Task: estimate the PBE result for a (100)-oriented film of Si1 Ti1 (about 7 Å thick, with Hf for the outermost Ti).
Answer: ⟨d_NN⟩ 2.687 angstrom, geometric thickness (center to center of the outermost atoms) 5.817 angstrom and shortest interatomic distance between a substituted site and the remainder of the film 2.749 angstrom

Task: estimate the PBEsol result for the (100) surface of LiSr2ReO6 in I4/m (8.3 Å film).
Answer: ⟨d_NN⟩ 1.947 angstrom, film thickness measured between the outermost atomic centers 8.057 angstrom and shortest interatomic distance 1.763 angstrom